B2GP-PLYP-D3(BJ)//ωB97X-D3(BJ) run on gas-phase dissociative ionization e⁻ + SnMeBr → SnBr⁺ + CH3 + 2 e⁻ (remark: not checked against measurements) finished: thermochemical threshold energy at 0 K = 9.34 eV
DD-RSH-CAM run on hexagonal boron nitride, point defect W_B finished: distance from the W atom to its nearest neighbour, N (charge +3) = 1.79 Å, displacement of the W atom from the lattice site (charge +3) = 0.96 Å, distance from the W atom to its nearest neighbour, N (charge +2) = 1.84 Å, displacement of the W atom from the lattice site (charge +2) = 1.05 Å, distance from the W atom to its nearest neighbour, N (charge +1) = 1.89 Å, displacement of the W atom from the lattice site (charge +1) = 1.15 Å
r²SCAN+rVV10 run on GaN(0001), with three F for every four top Ga atoms, etch step *GaF2 + *N + HF(g) + HF(g) → *GaF2-F + *N-H + HF(g) (HF splitting its H-F bond over GaF2 and N, with a second HF as the proton's relay), 1.05 nm² supercell (remark: not checked against measurements; a barrierless path may exist; a higher saddle may lie on the way; other bonds change too; the polar slab has an unscreened field; the product isn't quite the equation's; the saddle covers only a later part of the step; the saddle covers only part of the step) finished: reverse barrier (from the adsorbed products) = 0.75 eV
DFT-PBEsol run on Mo self-diffusion along the Σ5 (310)[001] symmetric tilt grain boundary in bcc Mo (remark: the same calculation in r2SCAN missed its lab check) finished: activation energy including any defect formation (along [001]) = 2.08 eV, activation energy including any defect formation (along [1-30]) = 3.03 eV, activation energy in the easiest direction minus the bulk's = -2.14 eV
r²SCAN+rVV10 run on non-polar orthorhombic (Pbcn) HfO2 with Ce on 12.5% of the cation sites, with the dopants filling adjacent cation planes in turn, normal to the polar phase's a axis, Hf28Ce4O64 periodic cell, no epitaxial constraint, relaxed lattice finished: mean Bader charge of Ce = 2.42 e, mean Bader charge of Hf = 2.74 e, mean Bader charge of O = -1.35 e
DFT-PBEsol run on Si(001)-2x1 with a chemisorbed H layer, band of the Si-H stretch of SiH2 bonded to two Si (the lower in wavenumber of 2 such; one mode per cell) at the reacting site before the step H* + H* → H2(g) (with both atoms from the first of two neighbouring top atoms that aren't dimerised (SiH-H and GeH-H); each site atom also has an outer H), 2.4 nm² surface cell finished: harmonic wavenumber = 2082 cm-1
HSE06-D3(BJ)//r²SCAN+rVV10 run on HfF4(100), reaction Hf(OCH3)2* + 2 F* → Hf vacancy + HfF2(OCH3)2(g) at a top Hf atom (originally bonded to 6 F), 1.52 nm² cell (remark: not checked against measurements; a state may be metastable) finished: desorption energy of the etch product = 3.80 eV
RPBE//r²SCAN+rVV10 run on bare Cu2O(111), reaction Cu* + WF6(g) → [1 W in Cu's place, with 5 F adsorbed]* + CuF(g) at a top Cu atom (originally bonded to 1 O), 1.24 nm² cell (remark: not checked against measurements; another spin state is close in energy; its electronic state is in doubt; the new atom lies far from the old one's site) finished: reaction energy of the conversion = 1.35 eV
DFT-PBEsol run on rock salt AlN with Ge on 6.25% of the cation sites and compensating vacancies on 2.08% of the cation sites, stress-free, one quasi-random Al44Ge3N48 cell (remark: the same calculation in r2SCAN+rVV10 missed its lab check) finished: energy relative to the wurtzite phase = 221.7 meV per formula unit
transition-state theory with Eckart tunneling on r²SCAN-D4//ωB97X-D3(BJ) run on the gas-phase silylation CuI + SiH4 → Cu(SiH3) + HI (remark: not checked against measurements) finished: log10 of the rate constant in cm³ molecule⁻¹ s⁻¹ (100 °C, high-pressure limit) = -21.6, log10 of the rate constant in cm³ molecule⁻¹ s⁻¹ (200 °C, high-pressure limit) = -18.9, log10 of the rate constant in cm³ molecule⁻¹ s⁻¹ (300 °C, high-pressure limit) = -17.0, log10 of the rate constant in cm³ molecule⁻¹ s⁻¹ (400 °C, high-pressure limit) = -15.8
DFT-PBEsol run on polar orthorhombic (Pca21) HfO2, epitaxially strained to the (011) plane of the polar phase at +1% biaxial strain, in its own lowest-energy orientation (remark: not checked against measurements) finished: shortest edge of the pseudocubic cell = 5.019 Å, middle edge of the pseudocubic cell = 5.049 Å, longest edge of the pseudocubic cell = 5.281 Å
r²SCAN+rVV10 run on AlMe2Cl adsorbed on fluorinated bixbyite In2O3(111), with 10.1 F per nm², intact molecule, surface coverage 0.56 nm^-2 (remark: one of several forms of this termination; a bond of the surface opens) finished: net Bader charge on the adsorbate = 0.21 e, vacuum level shift on adsorption = -0.11 eV
DFT-PBEsol run on GaN, layered hexagonal, buckling suppressed by constraint, Lu dopant on 16.7% of cation sites, pinned to the wurtzite polymorph's (0001) surface mesh, biaxial in-plane strain of -1%, cation disorder from a single Ga40Lu8N48 SQS (remark: not checked against measurements) finished: energy relative to the wurtzite film = 481.0 meV per formula unit
r²SCAN+rVV10//rev-vdW-DF2 run on reaction Ir(CH2CHCHCH2)Cp(g) + 47/4 O2(g) → Ir(s) + 9 CO2(g) + 11/2 H2O(g) (remark: this method missed its lab check, putting depositions too far uphill) finished: electronic reaction energy = -50.10 eV, reaction free energy with each gas at 1 bar (200 °C) = -50.68 eV, reaction free energy with each gas at 1 bar (300 °C) = -50.88 eV, reaction free energy with each gas at 1 bar (400 °C) = -51.08 eV
rev-vdW-DF2 run on CH3CCH2* → CH2CCH2* + H* on Cu(111) (remark: not checked against measurements) finished: reaction energy (each species adsorbed separately) = 0.46 eV
rev-vdW-DF2 run on Ti(cyclo[CCHCHCHCHCH])(C6H6) adsorbed on Si-terminated C54-TiSi2(111) precovered with 15.4 Si per nm², supercell area of 1.82 nm² (remark: the surface itself rearranges; the layer rearranges into a lower form than its reference; the layer is metastable) finished: net Bader charge on the adsorbate = -0.01 e, work function change on adsorption = -1.26 eV, highest harmonic wavenumber of the adsorbate = 3129 cm-1